Simulation summary

clean W(110) surface, Ru atom (bonded to 6 C, and to 4 W of the surface) of intact adsorbed RuCp2, coverage 0.88 per nm² | r2SCAN+rVV10 (remark: partly dissociated, with a bond stretched by over 18%) | shortest Ru-C bond distance: 2.22 angstrom | longest Ru-C bond distance: 2.41 angstrom | closest Ru–W contact distance to the surface: 2.49 angstrom | longest Ru–W bond length to the surface: 2.92 angstrom | z − z(top heavy atom of the adsorbate-free surface): 2.0 angstrom